Formula	Symmetry	System	Theory	Remark	Result
gas-phase dissociative electron attachment e⁻ + AlCl2(iPr-amd) → AlCl2 + iPr-amd⁻	-	iPr-amd: N,N'-diisopropylacetamidinato	ωB97M-V//ωB97X-D3(BJ)	not checked against measurements	0 K thermochemical threshold energy 3.62 eV
zinc-blende GaP	F-43m	Cr on Ga's site, charge 0, spin 3/2, about C3v symmetry, nucleus: P with 3 Ga at 2.35 Å and 1 Cr at 2.38 Å, 2.38 Å from the atom with the most spin	HSE	the isotropic part lacks core polarization	smallest-magnitude principal value of the ³¹P hyperfine tensor -7.00 MHz; intermediate-magnitude principal value of the ³¹P hyperfine tensor -12.1 MHz; ³¹P principal hyperfine coupling constant (largest in magnitude) -12.1 MHz
monoclinic ZrO2	P21/c	Ge on Zr's site next to a vacancy of O, charge +1, spin 1/2, on the O site with 3 Zr at a mean 2.09 Å, about C1 symmetry, nucleus: O with 3 Zr at 2.10 to 2.20 Å, 2.45 Å from the atom with the most spin	r2SCAN on HSE06 geometries	this charge is never the stable one; in a test radical the isotropic part was over 25% off the all-electron value	¹⁷O A_iso -25.1 MHz; ¹⁷O anisotropic hfi parameter (A∥ − a)/2 -6.39 MHz
m-hafnia	-	Y–F complex (Y_Hf–Fᵢ), charge -2, atom: O with 2 Hf at 2.00 to 2.08 Å, 1 Y at 2.25 Å, 1 F at 2.32 Å and 1 O at 2.42 Å, 2.2 Å from the defect	r2SCAN ΔSCF	such values missed their lab check	O 1s BE shift referenced to the same crystallographic site in the pristine host -1.10 eV; O 1s binding energy minus its site-averaged value in the defect-free lattice -1.35 eV; initial-state O 1s binding-energy shift with respect to the corresponding site in the pristine crystal -1.09 eV; final-state relaxation contribution to the O 1s BE shift from the perfect-lattice value at the same site -0.01 eV
adsorbed Al(C₂H₅)₃ on CoAl(110) (mixed Al/Co termination, C₂H₅ precoverage 4.4 nm⁻²)	-	0.91 nm² cell	optB88-vdW//rev-vdW-DF2	the same calculation in rev-vdW-DF2 missed its lab check on clean surfaces; an adsorbed state may be short-lived; it may split as it lands; it binds differently on the clean surface	ΔΔE_ads vs. clean surface (positive = weaker binding) 0.73 eV
interstitial H near Si₃N₄-covered polar faces of GaN	-	4.9 Å into the GaN from interface 2, the N face, (000-1), of GaN against Si3N4, bonded to 1 N at charge +1, bonded to 3 Ga at charge -1	HSE	one site in one model; shallow levels aren't counted	equilibrium defect charge state across the full band gap of GaN 1 e
TiF₄ + CH₃C(O)OH → Ti(CH₃C(O)O)F₃ + HF (protonolysis, gas phase)	-	-	transition-state theory with Eckart tunneling on ωB97M-V//ωB97X-D3(BJ)	this method missed its lab check on rates	base-10 logarithm of the limiting high-pressure rate constant k∞ in cm³ molecule⁻¹ s⁻¹ at 100 °C -17.1; base-10 logarithm of the limiting high-pressure rate constant k∞ in cm³ molecule⁻¹ s⁻¹ at 200 °C -16.5; base-10 logarithm of the limiting high-pressure rate constant k∞ in cm³ molecule⁻¹ s⁻¹ at 300 °C -16.0; base-10 logarithm of the limiting high-pressure rate constant k∞ in cm³ molecule⁻¹ s⁻¹ at 400 °C -15.7
wet-etch step in which OH⁻(aq) cleaves the Si-Si bond of SiF₃-SiF₃ (cluster model of Si)	-	3 further explicit waters, etchant at 1 mol/L, an alternative to the lowest path found, associative path	PBE0-D3(BJ)/SMD//B3LYP-D4	this method missed its lab check	Gibbs energy of activation at 25 °C taken as the largest increase from the reactants or any preceding minimum 47.3 kJ mol⁻¹
bixbyite indium(III) oxide	Ia3̄	Al–Al complex (Al_In–Al_In), charge +1, spin 1/2, on the In site with 6 O at a mean 2.18 Å and the In site with 6 O at a mean 2.19 Å, about C1 symmetry, nucleus: In with 6 O at 2.17 to 2.22 Å, 3.88 Å from the atom with the most spin	HSE	-	¹¹⁵In nuclear quadrupole coupling constant 177 MHz; η 0.05; Voronoi spin population of the atom 0.001 electrons; site-projected net spin of s character (PAW sphere) -0.002 electrons; d contribution to the site's PAW-sphere spin magnetisation 0.002 electrons
gallium nitride	-	Ca–Ge complex (Ca_Ga–Ge_Ga), in its lowest form at each charge	r²SCAN	not checked against measurements	Ω_rel at q = 0 9.9 Å³; biaxial strain coefficient of the formation energy, (001) plane, tensile strain positive, charge state q = 0 -206 meV/%; formation energy change per unit tensile strain under [100] uniaxial stress, defect charge 0 -69 meV/%
gaseous Nb(NtBu)Br2	-	name: dibromo(tert-butylimido)niobium	binary-encounter-Bethe (BEB) theory on G0W0 levels//ωB97X-D3(BJ)	not checked against measurements	total electron impact ionisation cross-section at 10 eV 0.222 Å²; total electron impact ionisation cross-section at 12 eV 1.47 Å²; total electron impact ionisation cross-section at 15 eV 5.21 Å²; total electron impact ionisation cross-section at 20 eV 11.7 Å²; total electron impact ionisation cross-section at 30 eV 20.1 Å²; total electron impact ionisation cross-section at 50 eV 26.3 Å²
reaction Cu(hfac)(cod)(g) + Al(CH3)3(g) + 10 H2(g) → CuAl(s) + cod(g) + CH3CCH(g) + C2H4(g) + 3 CH4(g) + 2 H2O(g) + 6 HF(g)	-	cod: 1,5-cyclooctadiene, hfac: hexafluoroacetylacetonate	ωB97M-V with measured sublimation enthalpies and rev-vdW-DF2's formation energy of the solid	this method missed its lab check	heat of reaction at 298 K (ΔH) -4.64 eV